Simulation summary

compound, case, functional, remark, result
cation-deficient wurtzite Zn0.67Mg0.33O with 4.17% of cation sites vacant to compensate Ti on 4.17% of cation sites, "0 GPa, one Zn28Mg16Ti2O48 quasirandom supercell, spatially uniform +P to −P switching through P6_3/mmc", r²SCAN+rVV10, not checked against measurements, "switching barrier 8.3 meV per formula unit; energy of the reversed state relative to the start, with the dopants left in place -7.4 meV per formula unit; spontaneous polarization (half the charge switched along c) 68.7 μC/cm²"
Zn/W co-substituted wurtzite AlN with cation-site fractions of 12.5% Zn and 4.17% W, "0 GPa, one Al40Zn6W2N48 quasirandom supercell, spatially uniform +P to −P switching through P6_3/mmc", r2SCAN meta-GGA, not checked against measurements, "switching barrier 199.8 meV per formula unit; energy of the reversed state relative to the start, with the dopants left in place 3.7 meV per formula unit; spontaneous polarization (half the charge switched along c) 131.0 μC/cm²"
P-doped wurtzite Al0.67Sc0.33N (2.08% anion substitution), "0 GPa, one Al32Sc16PN47 quasirandom supercell, spatially uniform +P to −P switching through P6_3/mmc", DFT (PBEsol), not checked against measurements, "switching barrier 82.0 meV per formula unit; energy of the reversed state relative to the start, with the dopants left in place 11.0 meV per formula unit; spontaneous polarization (half the charge switched along c) 105.0 μC/cm²"
Be/Zr co-substituted wurtzite GaN with cation-site fractions of 16.7% Be and 16.7% Zr, "0 GPa, one Ga32Be8Zr8N48 quasirandom supercell, spatially uniform +P to −P switching through P6_3/mmc", r²SCAN+rVV10, not checked against measurements, "switching barrier 291.8 meV per formula unit; energy of the reversed state relative to the start, with the dopants left in place -0.8 meV per formula unit; spontaneous polarization (half the charge switched along c) 123.4 μC/cm²"
Ba-substituted polar orthorhombic Hf0.5Zr0.5O2 with Ba on 3.12% of cation sites and 1.56% of the O sites vacant to compensate it, "film orientation (001), biaxial strain -1%, one Zr16Hf15BaO63 SQS, switching path: uniform, via tetragonal", HSE06 on r²SCAN+rVV10 geometries, not checked against measurements, switching barrier 60.5 meV per formula unit
Mg/Si co-substituted wurtzite AlN with cation-site fractions of 16.7% Mg and 16.7% Si, "(0001) film, +1% biaxial strain, one Al32Mg8Si8N48 SQS, lowest-barrier unconstrained switching path found, 48 f.u.", DFT (PBEsol), not checked against measurements, switching barrier 85.8 meV per formula unit
wurtzite GaN with Zn on 16.7% of the cation sites and Zr on 16.7% of the cation sites, "(0001) film at -2% biaxial strain, one quasi-random Ga32Zn8Zr8N48 cell, lowest unconstrained path found for polarization reversal in 48 formula units", HSE06 on r²SCAN+rVV10 geometries, not checked against measurements, switching barrier 92.8 meV per formula unit
polar orthorhombic (Pca21) ZrO2 with Ti on 12.5% of the cation sites, "(001) film at 0% biaxial strain, one quasi-random Zr28Ti4O64 cell, uniform polarization reversal with oxygen crossing the cation planes, through Pbcm", r2SCAN meta-GGA, not checked against measurements, "switching barrier 125.9 meV per formula unit; energy of the reversed state relative to the start, with the dopants left in place 0.8 meV per formula unit; spontaneous polarization (half the charge switched along c) 76.9 μC/cm²"
"o-HfO2 (Pca2₁, polar) with 3.12% of O sites vacant and uncompensated", "(111) film, 0% biaxial strain, Hf32O62 supercell, uniform polarization reversal via the tetragonal phase", r2SCAN meta-GGA, not checked against measurements, "switching barrier 82.4 meV per formula unit; energy of the reversed state relative to the start, with the dopants left in place 0.0 meV per formula unit; spontaneous polarization (half the charge switched along c) 53.2 μC/cm²"
polar orthorhombic (Pca21) Hf0.5Zr0.5O2 with Sr on 3.12% of the cation sites and compensating vacancies on 1.56% of the O sites, "(111) film at +2% biaxial strain, one quasi-random Zr16Hf15SrO63 cell, uniform polarization reversal with the polar and spacer layers swapping roles", HSE06 on r²SCAN+rVV10 geometries, "not checked against measurements; may be too low, as this method's own top may lie elsewhere; another path to the same state is lower", switching barrier 37.1 meV per formula unit
wurtzite AlN with O on 6.25% of the anion sites and compensating vacancies on 2.08% of the cation sites, "(0001) film at 0% biaxial strain, Al47N45O3 cell, lowest unconstrained path found for polarization reversal in 48 formula units", DFT (PBEsol), not checked against measurements, switching barrier 81.7 meV per formula unit
Sc-substituted polar orthorhombic HfO2 with Sc on 6.25% of cation sites and 1.56% of the O sites vacant to compensate it, "Hf30Sc2O63 SQS (one configuration), (111) film strained biaxially by -2%, collective polarization reversal, anions crossing the cation planes, Pbcm-mediated", DFT-LDA, not checked against measurements, "switching barrier 142.3 meV per formula unit; energy of the reversed state relative to the start, with the dopants left in place 7.9 meV per formula unit; spontaneous polarization (half the charge switched along c) 66.1 μC/cm²"
Pca2₁ ZrO2 with 6.25% Sn on the cation sites, "film orientation (111), biaxial strain -2%, one Zr30Sn2O64 SQS, switching path: uniform, polar ↔ spacer layer swap", r²SCAN+rVV10, not checked against measurements, "switching barrier 33.4 meV per formula unit; energy of the reversed state relative to the start, with the dopants left in place 0.0 meV per formula unit; spontaneous polarization (half the charge switched along c) 57.4 μC/cm²; spontaneous polarization (normal to the film) 34.3 μC/cm²"
polar Pca2₁ HfO2 with cation-site fractions of 3.12% La and 3.12% V, "stress-free, one Hf30LaVO64 SQS, homogeneous ferroelectric reversal along the tetragonal-mediated path", DFT (PBEsol), not checked against measurements; the tetragonal structure is distorted, "switching barrier 47.9 meV per formula unit; energy of the reversed state relative to the start, with the dopants left in place -8.9 meV per formula unit; spontaneous polarization (half the charge switched along c) 49.3 μC/cm²"
Ca/Zr co-substituted wurtzite GaN with cation-site fractions of 16.7% Ca and 16.7% Zr, "(0001) layer under equibiaxial strain of +2%, one Ga32Ca8Zr8N48 special quasi-random cell, domain-wall-free polarity inversion through the h-BN-like layered structure", HSE06 on r²SCAN+rVV10 geometries, not checked against measurements, switching barrier 255.0 meV per formula unit
Sr/Hf co-substituted wurtzite AlN with cation-site fractions of 4.17% Sr and 4.17% Hf, "0 GPa, one Al44Sr2Hf2N48 quasirandom supercell, spatially uniform +P to −P switching through P6_3/mmc", r²SCAN+rVV10, not checked against measurements, "switching barrier 239.2 meV per formula unit; energy of the reversed state relative to the start, with the dopants left in place 12.8 meV per formula unit; spontaneous polarization (half the charge switched along c) 128.3 μC/cm²"
polar orthorhombic (Pca21) Hf0.5Zr0.5O2 with Sc on 12.5% of the cation sites and Mo on 6.25% of the cation sites, "stress-free, one quasi-random Hf13Zr13Sc4Mo2O64 cell, uniform polarization reversal with oxygen crossing the cation planes, through Pbcm", r2SCAN meta-GGA, not checked against measurements, "switching barrier 172.4 meV per formula unit; energy of the reversed state relative to the start, with the dopants left in place 1.4 meV per formula unit; spontaneous polarization (half the charge switched along c) 73.8 μC/cm²"
Mg/Ge co-substituted wurtzite GaN with cation-site fractions of 4.17% Mg and 4.17% Ge, "zero stress, one Ga44Mg2Ge2N48 SQS supercell, best unconstrained minimum-energy path found for switching 48 f.u.", r2SCAN meta-GGA, not checked against measurements, switching barrier 110.3 meV per formula unit
polar orthorhombic (Pca21) HfO2 with Ca on 3.12% of the cation sites and Mo on 3.12% of the cation sites, "stress-free, one quasi-random Hf30CaMoO64 cell, uniform polarization reversal with oxygen crossing the cation planes, through Pbcm", r²SCAN+rVV10, not checked against measurements, "switching barrier 159.1 meV per formula unit; energy of the reversed state relative to the start, with the dopants left in place 0.8 meV per formula unit; spontaneous polarization (half the charge switched along c) 68.4 μC/cm²"
"polar orthorhombic Hf0.5Zr0.5O2 (Pca2₁) with N on 3.12% of anion sites, charge-compensated by vacancies on 1.56% of O sites", "film orientation (001), biaxial strain -2%, one Hf16Zr16O61N2 SQS, switching path: uniform, via tetragonal", DFT-LDA, not checked against measurements, "switching barrier 38.8 meV per formula unit; energy of the reversed state relative to the start, with the dopants left in place 13.3 meV per formula unit; spontaneous polarization (half the charge switched along c) 56.7 μC/cm²"
wurtzite Al0.67Sc0.33N with 4.17% Hf on the cation sublattice and 4.17% C on the anion sublattice, "0 GPa, one Al30Sc16Hf2C2N46 quasirandom supercell, spatially uniform +P to −P switching through P6_3/mmc", DFT (PBEsol), not checked against measurements, "switching barrier 45.4 meV per formula unit; energy of the reversed state relative to the start, with the dopants left in place 7.3 meV per formula unit; spontaneous polarization (half the charge switched along c) 98.2 μC/cm²"
polar Pca2₁ ZrO2 with cation-site fractions of 3.12% Ge and 3.12% Ti, "stress-free, one Zr30GeTiO64 SQS, homogeneous ferroelectric reversal along the tetragonal-mediated path", r2SCAN meta-GGA, not checked against measurements, "switching barrier 24.7 meV per formula unit; energy of the reversed state relative to the start, with the dopants left in place 5.1 meV per formula unit; spontaneous polarization (half the charge switched along c) 45.1 μC/cm²"
Ca/Si co-substituted wurtzite AlN with cation-site fractions of 16.7% Ca and 16.7% Si, "(0001) film, -1% biaxial strain, one Al32Ca8Si8N48 SQS, lowest-barrier unconstrained switching path found, 48 f.u.", r²SCAN+rVV10, not checked against measurements, switching barrier 70.9 meV per formula unit
wurtzite GaN with Sr on 8.33% of the cation sites and Ge on 8.33% of the cation sites, "stress-free, one quasi-random Ga40Sr4Ge4N48 cell, uniform polarization reversal through the layered hexagonal structure", r²SCAN+rVV10, not checked against measurements, "switching barrier 455.2 meV per formula unit; energy of the reversed state relative to the start, with the dopants left in place 3.2 meV per formula unit; spontaneous polarization (half the charge switched along c) 129.7 μC/cm²"
Zn/Ti co-substituted wurtzite GaN with cation-site fractions of 16.7% Zn and 16.7% Ti, "(0001) film, -2% biaxial strain, one Ga32Zn8Ti8N48 SQS, lowest-barrier unconstrained switching path found, 48 f.u.", r2SCAN meta-GGA, not checked against measurements, switching barrier 102.1 meV per formula unit
"Sc,H-codoped polar orthorhombic ZrO2 (Pca2₁) with Sc on 6.25% of cation sites and H on 3.12% of anion sites", "stress-free, one Zr30Sc2O62H2 SQS, homogeneous ferroelectric reversal along the tetragonal-mediated path", DFT (PBEsol), not checked against measurements, "switching barrier 39.3 meV per formula unit; energy of the reversed state relative to the start, with the dopants left in place 5.9 meV per formula unit; spontaneous polarization (half the charge switched along c) 51.7 μC/cm²"
Ca/Hf co-substituted wurtzite GaN with cation-site fractions of 8.33% Ca and 8.33% Hf, "(0001) layer under equibiaxial strain of +2%, one Ga40Ca4Hf4N48 special quasi-random cell, domain-wall-free polarity inversion through the h-BN-like layered structure", r2SCAN meta-GGA, not checked against measurements, "switching barrier 350.0 meV per formula unit; energy of the reversed state relative to the start, with the dopants left in place 11.2 meV per formula unit; spontaneous polarization (half the charge switched along c) 114.9 μC/cm²"
ferroelectric orthorhombic HfO2 (space group Pca21) with 3.12% of the anion sites occupied by N and 3.12% by F, "σ = 0, Hf32O60N2F2 cell, lowest unconstrained +P → −P path found for 32 f.u.", DFT-LDA, not checked against measurements, switching barrier 61.4 meV per formula unit
Pca2₁ Hf0.5Zr0.5O2 with 6.25% Sn on the cation sites, "Hf15Zr15Sn2O64 SQS (one configuration), (001) film strained biaxially by +2%, collective polarization reversal, anions crossing the cation planes, Pbcm-mediated", r2SCAN meta-GGA, not checked against measurements, "switching barrier 183.0 meV per formula unit; energy of the reversed state relative to the start, with the dopants left in place 0.9 meV per formula unit; spontaneous polarization (half the charge switched along c) 77.1 μC/cm²"
Pca2₁ Hf0.25Zr0.75O2 with 3.12% Si on the cation sites, "stress-free, one Zr24Hf7SiO64 SQS, homogeneous ferroelectric reversal along the tetragonal-mediated path", r²SCAN+rVV10, not checked against measurements, "switching barrier 15.2 meV per formula unit; energy of the reversed state relative to the start, with the dopants left in place -0.4 meV per formula unit; spontaneous polarization (half the charge switched along c) 47.9 μC/cm²"
polar orthorhombic (Pca21) ZrO2 with Ce on 6.25% of the cation sites, "(111) film at +1% biaxial strain, one quasi-random Zr30Ce2O64 cell, lowest unconstrained path found for polarization reversal in 32 formula units", DFT (PBEsol), not checked against measurements; its saddle is one of uniform reversal, switching barrier 26.1 meV per formula unit
polar Pca2₁ ZrO2 with cation-site fractions of 6.25% Al and 6.25% Ta, "(001) film, 0% biaxial strain, one Zr28Al2Ta2O64 SQS, lowest-barrier unconstrained switching path found, 32 f.u.", DFT-LDA, not checked against measurements, switching barrier 22.3 meV per formula unit